r2SCAN+rVV10 predicts that the etch step (*NH)SiF3 + HF(g) + H2O(g) → *NH2 + H2O(g) + SiF4(g) (HF breaking the last Si-N back bond, with H2O as the proton's relay) on (101) surface of α-cristobalite SiO2 with a single-silanol density of 4.9 nm⁻² (1.63 nm² cell) (remark: this method missed its lab check on barriers; a lower path may exist) has an activation barrier (from the adsorbed state) of 0.76 eV, a transition-state energy (relative to the separated reactants) of -0.59 eV, a reverse barrier (from an intermediate) of 0.98 eV and an overall barrier (largest rise from any state to a later one, desorption included) of 0.91 eV.
HSE06-D3(BJ)//r2SCAN+rVV10 with a ωB97M-V cluster correction gives the reaction N-H* + MoF6 → N-MoF5* + HF (first ligand exchange) on β-Si3N4(0001) with 6.0 NH2 and 6.0 NH per nm² (1.50 nm² cell) (remark: r2SCAN+rVV10 missed its lab check on barriers; a lower path may exist; other bonds change too) a reverse barrier (from the adsorbed products) of 1.31 eV.
transition-state theory on HSE06-D3(BJ)//r2SCAN+rVV10 predicts that the reaction C4H7O2* + H* → C3H8 + CO2* at a full inhibitor layer of butanoic acid (bound by nPrCOOH + OH* → C4H7O2* + H2O; 4.5 per nm²) on a-Al2O3 with a surface OH coverage of 7.2 per nm² (1.11 nm² cell) (remark: r2SCAN+rVV10 missed its lab check on layers' densities and losses; a product that is written as adsorbed lies loose; one patch of a glass that a learned potential made; other bonds change too; the loss may only thin the layer; the slab has a lower form; with estimated vibrations) has a log10 of the net rate per site in s⁻¹, ignoring competing reactions (150 °C) of -18.6, a log10 of the net rate per site in s⁻¹, ignoring competing reactions (250 °C) of -12.5, a log10 of the net rate per site in s⁻¹, ignoring competing reactions (350 °C) of -8.4 and a log10 of the net rate per site in s⁻¹, ignoring competing reactions (450 °C) of -5.4.
optB88-vdW//rev-vdW-DF2 predicts that Co(CH3C(O)CHC(CH2)O)(acac) adsorbed on Si-terminated CoSi2(111) (acac: acetylacetonate) (remark: the same calculation in rev-vdW-DF2 missed its lab check) has a formation energy (against Co(s), CH4(g), H2O(g) and H2(g)) of 8.89 eV.
DFT-r2SCAN predicts that an O atom (neighbours Zn at 1.88 Å (which has 4 O), Zn at 1.97 Å (4 O), In at 2.06 Å (4 O); H at 2.29 Å; 2.29 Å from the defect) with the most spin in its sphere at interstitial H (charge 0; as H on metal; nearest metals Zn at 1.7 Å, In at 2.1 Å, In at 3.0 Å, In at 3.1 Å and In at 3.2 Å) in amorphous In-Zn oxide (In:Zn = 5:1) (remark: a learned potential made the glass; the structure isn't a minimum in HSE06; this form is never the stable one in HSE06) has an isotropic ¹⁷O hyperfine coupling of -46.0 MHz, a principal ¹⁷O hyperfine value (smallest in size) of 5.0 MHz, a principal ¹⁷O hyperfine value (middle in size) of 5.0 MHz and a principal ¹⁷O hyperfine value (largest in size) of -149 MHz.
DD-PBE0 on HSE06 geometries predicts that the point defect Cr(Hf) in monoclinic hafnia (P21/c, #14) (charge +2, spin 1, about C1 symmetry, nucleus: O with 1 Cr at 1.65 Å and 2 Hf at 2.30 to 2.81 Å, 1.65 Å from the atom with the most spin) (remark: a lower, rearranged state exists) has an isotropic ¹⁷O hyperfine coupling a of -0.48 MHz, an axial ¹⁷O hyperfine coupling b (A∥ = a + 2b) of 6.34 MHz, a quadrupole coupling eQVzz/h of ¹⁷O of -1.46 MHz and a net spin on the atom (in its Voronoi cell) of -0.094 electrons.
HSE06-D3(BJ)//r2SCAN+rVV10 gives the reaction [C6H6N]* + HfCl4 → Cl* + [C6H6N]HfCl3 at a full inhibitor layer of aniline (bound by aniline + OH* → C6H6N* + H2O; 2.7 per nm²) on amorphous MoO3 with an OH density of 4.1 nm⁻², as a model of native Mo oxide (1.46 nm² cell) (remark: not checked against measurements; from a constrained structure, not a true saddle; one patch of a glass that a learned potential made; the products lie above the transition state) a transition-state energy (relative to the separated reactants) of 0.51 eV.
r2SCAN+rVV10 gives Ni single atom on free-standing graphene with a V_C defect whose 3 nearest-neighbour atoms are substituted by N (remark: this method missed its lab check) a binding energy (at its deepest site, against the free atom, positive if bound) of 4.83 eV, an energy relative to the free atom (at the transition state for passing through) of -3.60 eV, an energy relative to bulk Ni (at its deepest site) of 0.02 eV, an energy relative to bulk Ni (at the transition state for passing through) of 1.24 eV, an energy relative to an adatom on the pristine sheet (at its deepest site) of -3.63 eV and an energy relative to an adatom on the pristine sheet (at the transition state for passing through) of -2.41 eV.
r2SCAN ΔSCF on r2SCAN+rVV10 geometries predicts that a C atom (bonded to 3 H and C; one of 6 alike) of gaseous tris(acetylacetonato)gallium (Ga(acac)3) (isolated molecule) (remark: its lab check passed, but lacked some of these elements) has a core-level C 1s binding energy (from the vacuum level, calibrated to one measured line) of 290.43 eV, a core-level C 1s binding-energy shift (relative to C bonded to 4 H in gaseous CH4) of -0.41 eV, an initial-state part of the C 1s shift (relative to C bonded to 4 H in gaseous CH4) of 0.42 eV and a final-state (screening) part of the C 1s shift (relative to C bonded to 4 H in gaseous CH4) of -0.83 eV.
harmonic transition-state theory on rev-vdW-DF2 predicts that the dissociation of adsorbed Si2H6 into adsorbed SiH3SiH2 and adsorbed H on the Ru/Si-terminated (110) surface of CsCl-type RuSi (remark: this method missed its lab check on barriers; a bond is so stretched that an adsorbate may be little more than its pieces; it probably has a faster way to split) has a log10 of the backward rate constant in s⁻¹ (300 °C, per site at unit coverages) of 10.5.
HSE06 on r2SCAN+rVV10 geometries gives the polar Pca2₁ phase of Hf0.5Zr0.5O2 with 3.12 cat.% Ca and compensating vacancies on 1.56% of O sites ((111) film at -2% biaxial strain, one quasi-random Zr16Hf15CaO63 cell, lowest unconstrained path found for polarization reversal in 32 formula units) (remark: not checked against measurements) a switching barrier of 30.2 meV per formula unit.
RPBE ΔSCF on r2SCAN+rVV10 geometries predicts that a C atom (in CH2O; bonded to 2 H and O, and to Ru of the surface) of the adsorbed product of the step OMe* → H2C=O* + H* (earlier: OMe is adsorbed alone) on uncovered (0001) face of ruthenium (coverage 0.99 per nm²) (remark: the product may have lower forms) has a core-level C 1s binding energy (from the Fermi level, calibrated to one measured line) of 284.33 eV.
r2SCAN+rVV10 gives a C atom (in C5H2F6O2; bonded to 3 F and C; one of 2 alike) of reacted hexafluoroacetylacetone (enol) (inserted into a surface Si-Si bond) on silicon (100) surface (2×1) whose dimers each carry one hydrogen atom and one OH group, with all the groups on the same side of the row (coverage 0.85 per nm²) (remark: other products may be lower) a bond length C-F of 1.34 Å, a bond length C-C of 1.54 Å and a height above the adsorbate-free surface's top heavy atom of 1.1 Å.
ωB97M-V//ωB97X-D3(BJ) gives gas-phase abstraction from MoOCl4 by atomic hydrogen to form MoOCl3 and HCl (remark: this method missed its lab check on transition metals' reaction enthalpies) a reaction enthalpy at 298 K of -252.5 kJ/mol, a Gibbs energy of reaction at 100 °C and 1 bar of -277.7 kJ/mol, a Gibbs energy of reaction at 200 °C and 1 bar of -283.8 kJ/mol, a Gibbs energy of reaction at 300 °C and 1 bar of -289.6 kJ/mol and a Gibbs energy of reaction at 400 °C and 1 bar of -295.1 kJ/mol.
CCSD(T)//ωB97X-D3(BJ) predicts that the gas-phase dissociative ionization e⁻ + SnMe3(NH2) → SnMe2(NH2)⁺ + CH3 + 2 e⁻ (remark: not checked against measurements) has a thermochemical threshold energy at 0 K of 9.11 eV.
scalar-relativistic Hartree-Fock predicts that an isolated Mn⁰–Rh⁰ atom pair (lowest electronic state found, spin-unrestricted) (remark: unlike r2SCAN's) has a net number of unpaired spins (0.6 Å apart) of 4, a net number of unpaired spins (1 Å apart) of 4, a net number of unpaired spins (1.4 Å apart) of 4 and a net number of unpaired spins (2 Å apart) of 6.
BEEF-vdW on rev-vdW-DF2 geometries gives an ordered monolayer of the carboxylic acid C7H6O2 (R-COOH → RCOO* + ½ H2, R = phenyl) on bare W(110) (4.04 molecules per nm², 2 per cell) (remark: this kind of calculation missed its lab check; such changes were mostly too negative) a change in work function on coating of -1.90 eV.
r2SCAN + Boltzmann transport with electron-phonon scattering gives Hf2Pd intermetallic (I4/mmm, #139) (remark: this method missed its lab check on Hall coefficients for a constant mean free path) an ordinary weak-field Hall coefficient at 295 K (negative if electron-like) (field along a) of 3.01 ×10⁻¹⁰ m³/C, an ordinary weak-field Hall coefficient at 295 K (negative if electron-like) (field along c) of -3.01 ×10⁻¹⁰ m³/C, an ordinary weak-field Hall coefficient at 295 K (negative if electron-like) (averaged over directions) of 1.00 ×10⁻¹⁰ m³/C and a phonon-limited Hall mobility at 295 K (from the means over directions) of 6.0 cm²/(V s).
ωB97M-V//ωB97X-D3(BJ) predicts that gaseous OsF3 (name: osmium trifluoride) has a change in the cation's energy on relaxing from the neutral's geometry of -0.71 eV and a change in the anion's energy on relaxing from the neutral's geometry of -0.49 eV.
DFT-r2SCAN predicts that an O atom (bonded to 1 In, 1 Ga and 1 Zn; to 1 In, 1 Ga and 2 Zn without the defect; 1.72 Å from the defect) at interstitial H (charge +1; as a hydroxyl; nearest metals Zn at 2.2 Å, Zn at 2.4 Å, Zn at 2.7 Å, In at 2.7 Å and In at 2.9 Å) in non-crystalline InGaZnO4 (remark: such values missed their lab check; a learned potential made the glass) has a quadrupole coupling C_Q of ¹⁷O of 2.95 MHz and a field-gradient asymmetry η of 0.56.
HSE06 on r2SCAN+rVV10 geometries predicts that GaN in the flat-layer P6_3/mmc-type hexagonal structure (planarity imposed), 25% of cation sites occupied by Sc (clamped to the wurtzite phase's (0001) plane at +2% biaxial strain, one quasi-random Ga36Sc12N48 cell) (remark: not checked against measurements) has a highest filled level relative to the wurtzite film's (aligned at the anions) of 0.64 eV and a lowest empty level relative to the wurtzite film's (aligned at the anions) of 0.30 eV.
one-shot HSE06 on r2SCAN+rVV10 orbitals and geometries predicts that a free-standing (001) film of 6 cation layers cut from tetragonal (P42/nmc) Hf0.5Zr0.5O2 (indexed on a 3.6 × 3.6 × 5.2 Å cell, Hf and Zr in alternate planes, with 2 HF taken up on each face per 26 Å² cell) (remark: not checked against measurements; it may have no barrier to the lower form; sensitive to the arrangement of H; only metastable) has a change in ionisation energy from the bare film (from the bulk band edge, mean of both faces) of -0.19 eV.
HSE06 + transition-state theory with a kT/h prefactor predicts that a Si dangling bond (backed by three Si) near the interface of HfO2 on Si(001) (0.7 Å into the Si from interface 2, the lower (001) face of Si against HfO2, total charge +1, reaction: Si-H + H in a bond of the channel → bare Si + H2) (remark: one path at one site in one model; this method missed its lab check) has a log10 of the zero-point-corrected forward rate per second (at 125 °C) of 2.3, a log10 of the zero-point-corrected forward rate per second (at 400 °C) of 6.9, a log10 of the zero-point-corrected reverse rate per second (at 125 °C) of 7.7 and a log10 of the zero-point-corrected reverse rate per second (at 400 °C) of 10.1.
HISS predicts that Ru on Zr's site in monoclinic ZrO2 (P21/c) (net spin 0 μB at charge -2 and 1 μB at charge -3) (remark: a lower electronic state was found; one charge is never the lowest (negative U); such values missed their lab check) has a relaxation energy (charge -2, from the geometry of charge -3) of 2.62 eV.